When Hg2Mn3Se4Te (space group Imm2) is calculated with DFT (PBEsol), the computed electronic band gap is 0.00 eV.

When W3GaC2 (space group P63/mmc) (-0.8% biaxial strain in the (0001) plane) is calculated with SCAN, the computed electronic band gap is 0.00 eV.

When LiZrIrSi (space group F-43m) is calculated with hybrid DFT (HSE06), the computed electronic band gap is 2.17 eV.

When C2H6Zn (space group P21/c) is calculated with HSE06+D3, the computed electronic band gap is 5.46 eV.